DFT results

crystal & symmetry & system & functional & remark & result \\
\hline
GeSi7 & P-43m & electron trapped by its own lattice distortion & r2SCAN & no self-trapped carrier was found & trapping energy 0.00 eV \\
Li7TaO6 & R3 & self-trapped electron & r2SCAN & - & trapping energy 0.88 eV; level below conduction band 2.08 eV; distortion energy 1.20 eV \\